Calculated properties

formula  case  method  remark  result
bare Cu(111)  ordered monolayer of the phosphonic acid C8H19O3P (R-PO(OH)2 → RPO3H* + ½ H2, R = octyl), 4.55 molecules per nm², 1 per cell  BEEF-vdW on rev-vdW-DF2 geometries  not checked against measurements  reaction energy per molecule (from the uncoated surface and the gas, negative if favourable) -1.47 eV; work function of the uncoated surface 4.98 eV
pristine (1̄11) facet of monoclinic-phase HfO₂  ordered monolayer of the sulfonic acid C18H38O3S (R-SO3H → RSO3* + H*, R = octadecyl, H* on a surface anion), 4.58 molecules per nm², 2 per cell  r2SCAN+rVV10 on rev-vdW-DF2 geometries  not checked against measurements  reaction energy per molecule (from the uncoated surface and the gas, negative if favourable) -4.06 eV
hydroxylated α-Al2O3(0001), with 15.3 bridging OH per nm²  ordered monolayer of the silanetriol C18H40O3Si (O-H* + R-Si(OH)3 → O-Si(OH)2R* + H2O, R = octadecyl), 3.41 molecules per nm², 2 per cell  rev-vdW-DF2  not checked against measurements; the silanes aren't cross-linked  reaction energy per molecule (from the uncoated surface and the gas, negative if favourable) -1.81 eV; reaction energy per area (from the uncoated surface and the gas, negative if favourable) -6.2 eV/nm²
bare W(110)  ordered monolayer of the phosphonic acid C11H25O4P (R-PO(OH)2 → RPO3H* + ½ H2, R = 11-hydroxyundecyl), 3.54 molecules per nm², 1 per cell  optB88-vdW on rev-vdW-DF2 geometries  not checked against measurements  reaction energy per molecule (from the uncoated surface and the gas, negative if favourable) -4.10 eV